When the reaction O-V(NMe2)3* → O-VH(NMe2)2* + MeN=CH2 (β-hydride elimination; following O-H* + V(NMe2)4 → O-V(NMe2)3* + HNMe2; the grafted V is bonded to one O of the surface) on α-cristobalite SiO2(101) with 4.9 single silanols per nm² (1.63 nm² cell) is calculated with HSE06-D3(BJ)//r2SCAN+rVV10 (remark: not checked against measurements; the reference surface isn't in its lowest form), the activation barrier relative to the start of the reaction pathway is 2.36 eV, the ΔE‡_rev (adsorbed products) is 0.71 eV and the Ea,overall incl. desorption (largest energy increase from any state to a later one) is 2.42 eV.

When the reaction H2* → 2 H* on Ni-terminated δ-Ni2Si(100) (axes b < a < c) precovered with 5.7 Cl per nm² (1.05 nm² cell) is calculated with optB88-vdW//rev-vdW-DF2 (remark: not checked against measurements), the energy of reaction with all species adsorbed separately is 0.03 eV.

We ran LAK on r2SCAN geometries on an In atom (bonded to 6 O; 3.86 Å from the defect) at an O vacancy holding one H (charge +1; as H on metal; the missing O was bonded to 1 In and 2 Zn; nearest metals Zn at 1.9 Å, Zn at 2.0 Å, In at 2.1 Å, In at 3.3 Å and Ga at 3.4 Å) in amorphous multicomponent oxide with In, Ga and Zn cations in a mole ratio of 3:1:2 (remark: such values missed their lab check, which had only other elements; a learned potential made the glass) and found that its ¹¹⁵In quadrupolar coupling constant C_Q is -218 MHz.

We ran HISS on an O vacancy with added H near the interface of monoclinic HfO₂(001) on amorphous SiO₂ (1.5 Å into the monoclinic HfO2 from interface 1) (remark: one site in one model; a metastable level in HSE06; the defect moves or rebonds away from this site; includes a wider rearrangement of the stack; the same calculation in HSE06 missed its lab check) and found that its (0/-1) charge transition level above the VBM of monoclinic HfO₂ is 5.32 eV.